Simulation summary

1. tetragonal BeCuSe2 (I-42d): DFT (r2SCAN) heat of formation -0.50 eV/atom
2. rhombohedral ordered PaSb0.5As0.5 (R-3m): r²SCAN+rVV10 heat of formation -0.86 eV/atom
3. rhombohedral SnScS3 (R-3): r²SCAN+rVV10 heat of formation -1.29 eV/atom
4. monoclinic Ge3AsP (C2/m): hybrid DFT (HSE06) heat of formation 0.03 eV/atom
5. AgIn3Sb2Te2 (P-4m2): r²SCAN+rVV10 heat of formation -0.26 eV/atom
6. alpha-tantalum oxide phosphate: DFT (r2SCAN) heat of formation -2.79 eV/atom
7. cubic MgTlBO3 (P213): DFT (r2SCAN) heat of formation -2.27 eV/atom
8. orthorhombic manganese(IV) oxide (Pbcn): r²SCAN+U heat of formation -1.82 eV/atom [experiment: MnO2 (phase not stated): formation enthalpy = -124.5 kcal/mol (298 K, crystalline)]